DFT results

ordered Zr0.8Ti0.2Zn (space group P4/mmm, #123), (110) face, t_film = 9.2 Å by HISS => theoretical VBM–CBM gap 0.0 eV
Sc5Ru4In (space group P4/mmm), (110) surface, 9.1 Å film by mBEEF => D(E) averaged from about 0.2 eV below to about 0.2 eV above EF 0.723 states/eV per atom